Computed values

tetragonal PrAsSe (P4/nmm, tetragonal); r2SCAN meta-GGA; average Bader volume of Pr: 19.5 Å^3; average Bader volume of As: 25.0 Å^3; average Bader volume of Se: 29.5 Å^3
orthorhombic RbKS (Pnma, orthorhombic); r²SCAN+rVV10; average Bader volume of Rb: 30.1 Å^3; average Bader volume of K: 21.7 Å^3; average Bader volume of S: 43.1 Å^3
monoclinic Cu₃Se₄ (C2/m, monoclinic); r2SCAN meta-GGA; average Bader volume of Cu: 12.6 Å^3; average Bader volume of Se: 23.2 Å^3
hexagonal Mg₁₄GaSb (P6̄m2, hexagonal); r2SCAN meta-GGA; average Bader volume of Mg: 12.7 Å^3; average Bader volume of Ga: 47.1 Å^3; average Bader volume of Sb: 51.0 Å^3
hexagonal Zr₁₀Ir₃Pt₃ (P6̄2m, hexagonal); r2SCAN meta-GGA; average Bader volume of Zr: 15.2 Å^3; average Bader volume of Ir: 27.2 Å^3; average Bader volume of Pt: 26.6 Å^3
monoclinic NaCrHfS₄ (P2/m, monoclinic); r2SCAN meta-GGA; average Bader volume of Na: 9.7 Å^3; average Bader volume of Cr: 9.8 Å^3; average Bader volume of Hf: 12.0 Å^3; average Bader volume of S: 29.6 Å^3
La3Hg2 (I4/mmm); r2SCAN meta-GGA; average Bader volume of La: 29.0 Å^3; average Bader volume of Hg: 35.0 Å^3
cubic Pd₂AgSb (Fm3̄m, cubic); r2SCAN meta-GGA; average Bader volume of Pd: 16.9 Å^3; average Bader volume of Ag: 15.8 Å^3; average Bader volume of Sb: 19.0 Å^3
hexagonal Zr₆PtSb₂ (P6̄2m, hexagonal); r2SCAN meta-GGA; average Bader volume of Zr: 17.9 Å^3; average Bader volume of Pt: 28.6 Å^3; average Bader volume of Sb: 31.2 Å^3
BaNiCuAs2 (I-4m2); r2SCAN meta-GGA; average Bader volume of Ba: 26.0 Å^3; average Bader volume of Ni: 14.0 Å^3; average Bader volume of Cu: 13.5 Å^3; average Bader volume of As: 24.3 Å^3
monoclinic C₁₃H₁₀I₂N₂O (C2/c, monoclinic); r²SCAN+rVV10; average Bader volume of C: 10.1 Å^3; average Bader volume of H: 5.5 Å^3; average Bader volume of O: 15.9 Å^3; average Bader volume of N: 14.2 Å^3; average Bader volume of I: 45.2 Å^3
Pt5Zn2Si (Pbam); r2SCAN meta-GGA; average Bader volume of Pt: 17.5 Å^3; average Bader volume of Zn: 9.7 Å^3; average Bader volume of Si: 8.3 Å^3
tetragonal LaNiC (P4₂/mmc, tetragonal); r2SCAN meta-GGA; average Bader volume of La: 20.9 Å^3; average Bader volume of Ni: 17.5 Å^3; average Bader volume of C: 13.5 Å^3
orthorhombic RbFePaO₄ (Imma, orthorhombic); r²SCAN+U; average Bader volume of Rb: 24.1 Å^3; average Bader volume of Fe: 12.0 Å^3; average Bader volume of Pa: 17.2 Å^3; average Bader volume of O: 15.8 Å^3
orthorhombic La₂CuInS₅ (Cmc2₁, orthorhombic); r2SCAN meta-GGA; average Bader volume of La: 20.4 Å^3; average Bader volume of Cu: 13.1 Å^3; average Bader volume of In: 15.6 Å^3; average Bader volume of S: 24.8 Å^3
monoclinic La₆C₃F₂ (C2/m, monoclinic); r2SCAN meta-GGA; average Bader volume of La: 25.5 Å^3; average Bader volume of C: 18.9 Å^3; average Bader volume of F: 13.9 Å^3
orthorhombic Mg₂Pd₃Zn (Cmmm, orthorhombic); r2SCAN meta-GGA; average Bader volume of Mg: 5.5 Å^3; average Bader volume of Pd: 22.4 Å^3; average Bader volume of Zn: 12.1 Å^3
Li2Ac3Tl4 (C2/m); r2SCAN meta-GGA; average Bader volume of Li: 4.2 Å^3; average Bader volume of Ac: 31.6 Å^3; average Bader volume of Tl: 42.6 Å^3
ZrTiTe3 (Cmc21); r²SCAN+rVV10; average Bader volume of Zr: 15.5 Å^3; average Bader volume of Ti: 12.5 Å^3; average Bader volume of Te: 37.7 Å^3
cubic Rb₄Ag₃NpBr₁₂ (Im3̄m, cubic); r²SCAN+U; average Bader volume of Rb: 32.6 Å^3; average Bader volume of Ag: 18.7 Å^3; average Bader volume of Np: 19.0 Å^3; average Bader volume of Br: 39.5 Å^3
tetragonal La₃Ru₂Au (P4/mmm, tetragonal); r2SCAN meta-GGA; average Bader volume of La: 21.3 Å^3; average Bader volume of Ru: 25.2 Å^3; average Bader volume of Au: 28.6 Å^3
tetragonal Cs₃OsF₇ (P4/mbm, tetragonal); r2SCAN meta-GGA; average Bader volume of Cs: 34.9 Å^3; average Bader volume of Os: 11.7 Å^3; average Bader volume of F: 15.8 Å^3
orthorhombic Ca₃MnN₄ (Pmn2₁, orthorhombic); r2SCAN meta-GGA; average Bader volume of Ca: 13.4 Å^3; average Bader volume of Mn: 8.3 Å^3; average Bader volume of N: 18.7 Å^3
tetragonal AmOBr (P4/nmm, tetragonal); r2SCAN meta-GGA; average Bader volume of Am: 19.0 Å^3; average Bader volume of O: 11.8 Å^3; average Bader volume of Br: 34.9 Å^3
rhombohedral Cr₄SnSe₈ (R3̄m, rhombohedral); r2SCAN meta-GGA; average Bader volume of Cr: 10.6 Å^3; average Bader volume of Sn: 20.1 Å^3; average Bader volume of Se: 29.7 Å^3
La8IrAu2C (P-1); r2SCAN meta-GGA; average Bader volume of La: 29.8 Å^3; average Bader volume of Ir: 37.6 Å^3; average Bader volume of Au: 36.5 Å^3; average Bader volume of C: 18.3 Å^3
tetragonal LaAg₆Ga₂ (P4/mmm, tetragonal); r2SCAN meta-GGA; average Bader volume of La: 23.3 Å^3; average Bader volume of Ag: 19.0 Å^3; average Bader volume of Ga: 18.7 Å^3
triclinic C₁₈H₂₆CuN₄O₈S₂ (P1̄, triclinic); r²SCAN+rVV10; average Bader volume of N: 12.0 Å^3; average Bader volume of H: 5.5 Å^3; average Bader volume of Cu: 9.9 Å^3; average Bader volume of C: 9.5 Å^3; average Bader volume of O: 16.8 Å^3; average Bader volume of S: 5.1 Å^3
Ca3Ir3Ge8 (C2/m); r2SCAN meta-GGA; average Bader volume of Ca: 12.8 Å^3; average Bader volume of Ir: 23.5 Å^3; average Bader volume of Ge: 18.5 Å^3
orthorhombic SrPdPtIn₅ (Imm2, orthorhombic); r2SCAN meta-GGA; average Bader volume of Sr: 21.2 Å^3; average Bader volume of Pd: 24.2 Å^3; average Bader volume of Pt: 27.3 Å^3; average Bader volume of In: 23.3 Å^3
C11H9N5OS (P-1); r²SCAN+rVV10; average Bader volume of C: 9.6 Å^3; average Bader volume of H: 5.7 Å^3; average Bader volume of O: 14.2 Å^3; average Bader volume of N: 13.7 Å^3; average Bader volume of S: 33.2 Å^3
triclinic Sn₂H₃CPO₃Cl₂ (P1̄, triclinic); r²SCAN+rVV10; average Bader volume of Sn: 23.9 Å^3; average Bader volume of H: 6.0 Å^3; average Bader volume of C: 12.3 Å^3; average Bader volume of P: 3.4 Å^3; average Bader volume of O: 15.4 Å^3; average Bader volume of Cl: 31.3 Å^3